Within HSE06, Ba3Sr5Ca2Zn2 in #44 is found to have an electronic DOS in a window of about ±0.4 eV centered on the Fermi energy of 0.972 states/eV per atom and an energy of mixing ΔE_mix (reference states: Ba4CaZn and Sr4CaZn, both in space group P4/mmm) of -5.561 meV/atom.
Within OFR2, BaPbCu2Te4 in #74 is found to have an electronic DOS in a window of about ±0.4 eV centered on the Fermi energy of 0.234 states/eV per atom.
A substitutional Zr impurity at the Ca site in BaCaZnIn in #216 (1 out of 8) was studied in HSE06 (remark: doubtful), where its electronic DOS in a window of about ±0.4 eV centered on the Fermi energy equals 0.554 states/eV per atom.
A substitutional Pt impurity at the Ni site in Ni3Sn-type Ni3In (1 out of 18) was studied in HISS (remark: doubtful: the cells may differ in a second way, such as a distortion that only some of them made, so their differences needn't come from the stated change), where its electronic DOS in a window of about ±0.4 eV centered on the Fermi energy equals 0.218 states/eV per atom, its spin polarization ratio near the Fermi energy equals 8.04 %, its total spin moment ms of the cell equals 14.02 μB and its maximum site-projected spin moment equals 0.927 μB.
Within HSE06, a substitutional Ga impurity at the Tl site (10-fold site) in Sr5Tl3 in #69 (1 out of 12) is found to have an electronic DOS in a window of about ±0.4 eV centered on the Fermi energy of 0.850 states/eV per atom.
Au substituting for Pd (site 2 of 4) in YV2Pd9 in P4/mmm (1 in 18) was studied in PBEsol, where its electronic DOS in a window of about ±0.4 eV centered on the Fermi energy equals 0.744 states/eV per atom, its spin polarization ratio near the Fermi energy equals 72.14 %, its total spin moment ms of the cell equals 4.406 μB and its maximum site-projected spin moment equals 1.200 μB.
Within SOGGA, a neutral Ta vacancy defect in TaMn2Si in #225 (32-atom host supercell) is found to have an electronic DOS in a window of about ±0.4 eV centered on the Fermi energy of 0.715 states/eV per atom, a spin polarization ratio near the Fermi energy of -35.16 %, a total spin moment ms of the cell of 12.93 μB and a maximum site-projected spin moment of 1.659 μB.
Within N12, a neutral O interstitial in Zr4SnPN2 in P-6m2 (32-atom cell) is found to have an electronic DOS in a window of about ±0.4 eV centered on the Fermi energy of 0.361 states/eV per atom.
Within rVV10, a substitutional Bi impurity at the Te site (site 3 of 4) in Nb2MoSe2Te4 in #156 (1 out of 16) (remark: doubtful: the cells may differ in a second way, such as a distortion that only some of them made, so their differences needn't come from the stated change) is found to have an electronic DOS in a window of about ±0.4 eV centered on the Fermi energy of 0.645 states/eV per atom.
A neutral Ir vacancy defect (next to 4 Cu and 8 Ir) in Ir3Cu in #12 (36-atom host supercell) was studied in HSE06, where its electronic DOS in a window of about ±0.4 eV centered on the Fermi energy equals 0.603 states/eV per atom.
La5In2As in #140 was studied in HSE06, where its electronic DOS in a window of about ±0.4 eV centered on the Fermi energy equals 0.741 states/eV per atom.
A neutral W vacancy defect in NbW in #129 (32-atom host supercell) was studied in r²SCAN, where its electronic DOS in a window of about ±0.4 eV centered on the Fermi energy equals 0.714 states/eV per atom.
Sc6IrTe2 in #157 was studied in HSE06, where its electronic DOS in a window of about ±0.4 eV centered on the Fermi energy equals 0.748 states/eV per atom.
Within r²SCAN, a neutral Mg vacancy defect in Mg2Sc6C in #225 (36-atom host supercell) (remark: doubtful: the average over energy may be far from the value at the Fermi level itself, and can even change the other way) is found to have an electronic DOS in a window of about ±0.4 eV centered on the Fermi energy of 1.024 states/eV per atom.
Within MS1, a substitutional Sb impurity at the Si site (8-fold site) in Sc2Pt4AlSi3 in #115 (1 out of 12) is found to have an electronic DOS in a window of about ±0.4 eV centered on the Fermi energy of 0.489 states/eV per atom.
Within PBEsol, YRh3Sn2 in #183 is found to have an electronic DOS in a window of about ±0.4 eV centered on the Fermi energy of 0.342 states/eV per atom.
Within PBEsol, a neutral Cu vacancy defect (site 3 of 4) in Pt2NiCu5 in #47 (32-atom host supercell) is found to have an electronic DOS in a window of about ±0.4 eV centered on the Fermi energy of 0.965 states/eV per atom.
Within r²SCAN, Sr4Ca4MgAg3 in P1 is found to have an electronic DOS in a window of about ±0.4 eV centered on the Fermi energy of 0.848 states/eV per atom.
Mg6Sn2O in #164 was studied in r²SCAN, where its electronic DOS in a window of about ±0.4 eV centered on the Fermi energy equals 0.240 states/eV per atom, its Hill-averaged shear modulus GH equals 28.15 GPa, its E_VRH equals 73.07 GPa, its single-crystal elastic constant C11 equals 110.2 GPa, its single-crystal elastic constant C12 equals 35.42 GPa and its single-crystal elastic constant C13 equals 37.96 GPa.
Within vdW-DF-cx, CrPd5Te in #123 (remark: not the ground state) is found to have an electronic DOS in a window of about ±0.4 eV centered on the Fermi energy of 0.861 states/eV per atom, a spin polarization ratio near the Fermi energy of 62.78 % and a maximum site-projected spin moment of 3.348 μB.
Within optB88-vdW+SOC, a substitutional Mn impurity at the Ti site in C15 TiCr2 (1 out of 8) (remark: doubtful: the run may have ended in a false, metastable or unconverged electronic or spin state) is found to have an electronic DOS in a window of about ±0.4 eV centered on the Fermi energy of 0.909 states/eV per atom, a total spin moment ms of the cell of 0.002 μB and a maximum site-projected spin moment of 0.004 μB.
Within r2SCAN+SOC, a substitutional Ru impurity at the Ir site in Ca2IrCuN in #123 (1 out of 6) is found to have an electronic DOS in a window of about ±0.4 eV centered on the Fermi energy of 0.364 states/eV per atom.
Within rev-vdW-DF2, a neutral F vacancy defect in LiSrZnF6 in #149 (27-atom host supercell) is found to have an electronic DOS in a window of about ±0.4 eV centered on the Fermi energy of 0.539 states/eV per atom.
A neutral Pt-on-Rh antisite defect in RhPtPdSn in #47 (32-atom host supercell) was studied in PBEsol, where its electronic DOS in a window of about ±0.4 eV centered on the Fermi energy equals 0.728 states/eV per atom.
Within AM05, Fe11Si5 in Pm-3m is found to have an electronic DOS in a window of about ±0.4 eV centered on the Fermi energy of 0.831 states/eV per atom, a spin polarization ratio near the Fermi energy of 30.06 % and a maximum site-projected spin moment of 2.566 μB.
PtNi3Al4 in I4/mmm was studied in mBEEF, where its electronic DOS in a window of about ±0.4 eV centered on the Fermi energy equals 0.406 states/eV per atom.
Within r²SCAN, a substitutional Fe impurity at the Cu site (site 3 of 3) in Mg3IrCu2 in #164 (1 out of 12) (remark: doubtful) is found to have an electronic DOS in a window of about ±0.4 eV centered on the Fermi energy of 0.345 states/eV per atom.
Within optB86b-vdW, Zn substituting for Al (site 1 of 3) in Mg5Al9 in R-3m (1 in 36) is found to have an electronic DOS in a window of about ±0.4 eV centered on the Fermi energy of 0.414 states/eV per atom.
Within vdW-DF2, ZrTiSe3Te in #156 (remark: doubtful) is found to have an electronic DOS in a window of about ±0.4 eV centered on the Fermi energy of 0.307 states/eV per atom.
Pd2Au3AgIn3 in #189 was studied in r2SCAN+rVV10, where its electronic DOS in a window of about ±0.4 eV centered on the Fermi energy equals 0.326 states/eV per atom.
A substitutional Ni impurity at the Pt site in MgScPtCu in #216 (1 out of 8) was studied in PBEsol, where its electronic DOS in a window of about ±0.4 eV centered on the Fermi energy equals 0.576 states/eV per atom.
A substitutional Fe impurity at the Co site (site 5 of 7) in CoCu in #156 (x_Fe = 4.76%) was studied in r²SCAN, where its electronic DOS in a window of about ±0.4 eV centered on the Fermi energy equals 0.571 states/eV per atom, its spin polarization ratio near the Fermi energy equals -51.77 %, its total spin moment ms of the cell equals 38.02 μB and its maximum site-projected spin moment equals 2.827 μB.